Calculated properties

non-crystalline In-Ga oxide of metal composition In:Ga = 3:1, In atom (bonded to 4 O; 3.21 Å from the defect) at an O vacancy (charge 0; the missing O was bonded to 2 In and 1 Ga; nearest metals In at 1.6 Å, Ga at 1.6 Å, In at 2.3 Å, In at 3.2 Å and Ga at 3.5 Å) by HSE06 on r²SCAN geometries (remark: such values missed their lab check, which had only other elements; a learned potential made the glass) → ¹¹⁵In quadrupole coupling C_Q (eQV_zz/h) -222 MHz
amorphous mixed oxide of indium, gallium and zinc in the atomic proportions 3:2:1, In atom (bonded to 5 O; 2.50 Å from the defect) at interstitial H (charge -1; as a hydroxyl; nearest metals In at 2.4 Å, Zn at 2.4 Å, In at 2.5 Å, Ga at 2.6 Å and In at 3.1 Å) by HSE06 on r²SCAN geometries (remark: such values missed their lab check, which had only other elements; a learned potential made the glass; metals trap two of the electrons, and in HSE06 such forms are almost never as stable as charge +1) → ¹¹⁵In quadrupole coupling C_Q (eQV_zz/h) 106 MHz